First-principles data

Task: estimate the HSE06-D3(BJ)//r2SCAN+rVV10 result for the etch step (*O)3SiBr + H2O(g) → (*O)3Si(OH) + HBr(g) (H2O replacing Br) on α-cristobalite SiO2(101) with 4.9 single silanols per nm² (1.63 nm² cell).
Answer: lowest unoccupied level of the slab (after the step, with any gaseous product gone, relative to vacuum) -1.45 eV

Task: estimate the r2SCAN-D4//PBE0-D3(BJ) result for the gas-phase reaction As(NEt2)3 → As(NHEt)(NEt2)2 + C2H4 (remark: not checked against measurements).
Answer: activation enthalpy at 298 K (one step) 251.1 kJ/mol

Q: What does optB88-vdW//r2SCAN+rVV10 give for the reaction MoCl5 → MoCl4* + Cl* at a full inhibitor layer of hexafluoroacetylacetone (enol) (bound by Hhfac + OH* → C5HO2F6* + H2O; 2.7 per nm²) on amorphous Al2O3 film surface with an areal OH density of 7.2/nm² (1.11 nm² supercell) (remark: not checked against measurements; an unconfirmed saddle; one patch of a glass that a learned potential made; the slab has a lower form)?
A: The transition-state energy (relative to the separated reactants) is 1.38 eV, the activation barrier (from the adsorbed state) is 2.03 eV and the shift of the transition-state energy by the inhibitor (inhibited less uninhibited surface, each at its best site) is 2.96 eV.

Task: estimate the r2SCAN result for an O atom (bonded to 1 In, 1 Ga and 1 Zn; 3.31 Å from the defect) at an O vacancy (charge 0; the missing O was bonded to 1 In, 2 Ga and 1 Zn; nearest metals Zn at 1.5 Å, Ga at 1.7 Å, Ga at 2.3 Å, In at 2.4 Å and Ga at 3.7 Å) in low-density amorphous InGaZnO4 (5.53 g/cm³) (remark: such values missed their lab check; a learned potential made the glass).
Answer: quadrupole coupling C_Q of ¹⁷O 5.01 MHz and field-gradient asymmetry η 0.22

Q: What does HSE06//r2SCAN+rVV10 give for fluorinated monoclinic HfO2(001), with 7.6 bridging F per nm², after adsorbing 0.9 HF per nm² (1.05 nm² cell) (remark: the starting surface has a lower form)?
A: The highest occupied level of the slab (relative to vacuum) is -8.91 eV and the lowest unoccupied level of the slab (relative to vacuum) is -2.97 eV.

Q: What does r2SCAN give for the Ru(Al) defect in B2 RuAl (Pm-3m, No. 221) (remark: not checked against measurements)?
A: The relaxation volume is 2.4 Å³, the change in the total moment from the defect is 3.1 μB, the slope of the formation energy with tensile biaxial strain in the (001) plane is -36 meV/% and the slope of the formation energy with tensile strain under uniaxial stress along [100] is -12 meV/%.

Task: estimate the PBEsol ΔSCF on HSE06 geometries result for an O atom (bonded to 4 Al at 1.85 to 1.98 Å; 4.0 Å from the defect's centre; 1.1 Å into the amorphous Al2O3 from the interface) at an O vacancy (charge +2; 5.1 Å into the amorphous Al2O3 from the interface) in a stack of non-crystalline Al2O3 layer over a non-crystalline InGaZnO4 underlayer (remark: atoms' shifts narrowly missed their lab check; one small model of the interface; includes a wider rearrangement of the stack; the band offset between the layers probably has the wrong sign; not converged with the cell's size).
Answer: core-level O 1s binding-energy shift (relative to the mean line inside the amorphous InGaZnO4 without the defect) 2.22 eV and initial-state part of the O 1s shift (relative to the mean line inside the amorphous InGaZnO4 without the defect) 0.90 eV

Task: estimate the rev-vdW-DF2 result for the reaction Ru(PhEt)(chd)* → Ru(cyclo[CH2CHCHCHCHCH])(PhEt)* + H* on Ru(0001) precovered with 3.8 NH per nm² (1.59 nm² cell, PhEt: ethylbenzene, chd: 1,3-cyclohexadiene) (remark: this method missed its lab check on clean surfaces' barriers; any barrier to entering the layer is left out).
Answer: energy of the transition state relative to the gas-phase reactant -0.23 eV

Task: estimate the PBEsol + Landauer transport result for the Σ21 (111) twist grain boundary in fcc Cu (remark: the same calculation in r2SCAN missed its lab check).
Answer: specific resistance 0.103 fΩ m², mean electron reflection probability 10.3 % and Landauer conductance per area 0.9989 ×10¹⁵ S/m²

Q: What does CCSD(T)//ωB97X-D3(BJ) give for the gas-phase ion-pair formation e⁻ + WCl2(NH2) → WCl2⁺ + NH2⁻ + e⁻ (remark: not checked against measurements)?
A: The thermochemical threshold energy at 0 K is 11.50 eV.

Q: What does PBE0-D3(BJ)//ωB97X-D3(BJ) give for the gas-phase reaction Si(CH3)3(OCH3) + B(OH)(OSiH3)2 → Si(CH3)3(OB(OSiH3)2) + CH3OH (second reactant: a molecular model of boron's hydroxyl; surface modeled: silica) (remark: not checked against measurements)?
A: The activation enthalpy at 298 K (from separated reactants, singlet path) is 104.0 kJ/mol.

Task: estimate the r2SCAN result for V_Si at the 90° Shockley partial dislocation line in cubic Si (Fd-3m, No. 227) (Burgers vector 1/6⟨112⟩, line along ⟨110⟩, glide plane (111), core structure: glide set, with the single-period reconstruction, one defect per 15.4 Å of line) (remark: this method missed its lab check).
Answer: binding energy to the dislocation (positive if they attract, charge 0) 2.59 eV

Q: What does transition-state theory on optB88-vdW//r2SCAN+rVV10 (no better than guessing on published processes) give for the initial uptake of RuO4 after the inhibitor trimethoxy(propyl)silane (100 Pa; a layer with a one-molecule gap in each cell wherever it stays) on clean ruthenium (0001) versus OH-terminated amorphous SiO2 (4.1 OH/nm²) (precursor pressure of 10 Pa) (remark: r2SCAN+rVV10 missed its lab check on sticking probabilities; first steps on ideal surfaces, not a film's selectivity; one patch of a glass that a learned potential made; the slab has a lower form; this approach missed its lab check on selectivity; uptake on Ru(0001) may be too high)?
A: The log10 of the uptake rate on Ru(0001) over that on SiO2 (250 °C) is 6.1 and the log10 of the uptake rate on Ru(0001) over that on SiO2 (350 °C) is 5.8.

Task: estimate the optB88-vdW//rev-vdW-DF2 result for the bond scission of adsorbed CH2CHCHCH2 that gives CH2CHCCH2* and H* on molybdenum (110) (remark: not checked against measurements).
Answer: reaction energy (each species adsorbed separately) -0.55 eV

Task: estimate the HSE06-D3(BJ)//r2SCAN+rVV10 result for the reaction MoCl5 → MoCl4* + Cl* on amorphous WO3 with 4.1 OH per nm² (a model of tungsten's native oxide) (1.46 nm² cell) (remark: r2SCAN+rVV10 missed its lab check on barriers; one patch of a glass that a learned potential made; the saddle may be that of another motion).
Answer: activation barrier (from the adsorbed state) 0.52 eV and transition-state energy (relative to the separated reactants) -0.95 eV

Q: What does RPBE//rev-vdW-DF2 give for SiBr2I2 on Si-terminated C54-TiSi2(111) (remark: the same calculation in rev-vdW-DF2 missed its lab check)?
A: The adsorption energy (negative if bound) is 0.39 eV and the formation energy (against HBr(g), SiH4(g), HI(g) and H2(g)) is -2.08 eV.